formula, case, theory, remark, result
the gas-phase dissociative electron attachment e⁻ + AlH2Et → AlHEt + H⁻, -, PBE0-D3(BJ)//ωB97X-D3(BJ), not checked against measurements, 0 K thermochemical threshold energy 2.79 eV
antipolar orthorhombic (Pbca) HfO2, "clamped to the polar phase's (101) plane at +2% biaxial strain, in its own lowest orientation", DFT (r2SCAN), not checked against measurements, calculated E_gap 4.75 eV
amorphous In-Ga-Zn-O (In:Ga:Zn = 1:3:6), "Zn atom (bonded to 4 O; 3.57 Å from the defect) at an O vacancy holding two H (charge 0; as two H on metals; the missing O was bonded to 1 Ga and 3 Zn; nearest metals Ga at 1.9 Å, Zn at 2.0 Å, Zn at 2.0 Å, Zn at 2.3 Å and Ga at 3.4 Å)", DFT (r2SCAN), not checked against measurements; a learned potential made the glass; with the core hole its sign may differ, initial-state ΔBE(Zn 1s) vs. the Zn mean in the defect-free film 0.34 eV; initial-state zinc 1s core-electron binding energy minus that of the same atom without the defect -0.05 eV
Mn + Te system (two neutral atoms in free space), "energies in the center-of-mass system, collision at zero impact parameter, lowest state found", scalar-relativistic ωB97M-V, not checked against measurements, distance of closest approach r0 at E = 1000 eV 0.617 Å; distance of closest approach r0 at E = 3000 eV 0.4402 Å